Within r²SCAN, a struck Mo lattice atom in MoS₂ (2H stacking, CN = 6 (S), 150-atom cell, 0 K, cell parameters from r2SCAN+rVV10, launched in the [-0.32 1 -0.68 -0.47] direction, 16° off the nearest bond, miss distance 0.7 Å from the S atom 2.3 Å in front, one MD trajectory, 22.6 eV PKA) (remark: not checked against measurements) is found to have an energy stored in the relaxed damage of 6.01 eV.
Within r²SCAN, a struck Si lattice atom in SiO₂ (α-quartz type, PKA coordinated by 4 O, 180-atom supercell, 0 K, recoil direction [0.27 -1 0.73 -0.64], 49° from the direction to a bonded neighbor, impact parameter 1.2 Å with the O atom 3.3 Å ahead, PKA energy 35.7 eV, single trajectory) (remark: not checked against measurements) is found to have an energy stored in the relaxed damage of 5.18 eV.
Within HSE06 on r²SCAN geometries, a recoiling O atom in InGaZnO4 (layered, Ga/Zn-ordered structure, axes b < a < c, bonded to 1 Ga and 3 In, 182-atom cell at 0 K, kicked about 3° off [001], 56° from pointing at a bonded neighbour, on a line that passes 1.7 Å from the O atom 4.5 Å ahead, one trajectory after a recoil of 15.7 eV) (remark: not checked against measurements) is found to have an energy stored in the relaxed damage of 4.96 eV.
A struck Sb lattice atom in GaSb (F4̄3m, #216) (T = 0 K, N = 144 atoms, CN = 4 (Ga), PKA direction [-0.08 -1 -0.75], 33° off the PKA→Ga bond vector, impact parameter b = 0.7 Å to Sb 4.3 Å ahead) was studied in r²SCAN molecular dynamics (remark: not checked against measurements), where its energy stored in the relaxed damage (after a recoil of 17.2 eV) equals 3.78 eV.